Simulation summary

wurtzite gallium nitride [P6_3mc], O–Li defect pair (O_N–Li_Ga), charge +1, spin 1, about C1 symmetry, nucleus: Ga with 4 N at 1.92 to 1.95 Å, 1.95 Å from the atom with the most spin by HSE06 -> quadrupole coupling eQVzz/h of ⁶⁹Ga 13.4 MHz, field-gradient asymmetry η 0.55, net spin on the atom (in its Voronoi cell) -0.007 electrons, net s spin on the atom (in its PAW sphere) -0.006 electrons, net p spin on the atom (in its PAW sphere) -0.011 electrons, net d spin on the atom (in its PAW sphere) 0.009 electrons
monoclinic gallium oxide, vanadium at the Ga position, charge +1, spin 1/2, on the Ga site with 6 O at a mean 2.00 Å, about Cs symmetry, nucleus: Ga with 4 O at 1.83 to 1.88 Å, 3.47 Å from the atom with the most spin, mean of 2 alike by r2SCAN on HSE06 geometries -> quadrupole coupling eQVzz/h of ⁶⁹Ga 17.3 MHz, net spin on the atom (in its Voronoi cell) 0.000 electrons